Simulation summary

compound; symmetry; case; theory; calculated smallest direct gap [eV]
C4Cl6; C2/m; at 3 GPa; DFT (r2SCAN); 4.416